DFT results

VO$_{2}$F (Cc) | the RPA on two polymorphs (on r²SCAN's orbitals) | ΔE$_{RPA}$ (this structure minus the other): -7 meV atom⁻¹
rock-salt LiBr | the RPA on two polymorphs (on r²SCAN's orbitals) | ΔE$_{RPA}$ (this structure minus the other): 4 meV atom⁻¹
NaFeO$_{3}$ (Cmcm) | the RPA on two polymorphs (on r²SCAN's orbitals) | ΔE$_{RPA}$ (this structure minus the other): 72 meV atom⁻¹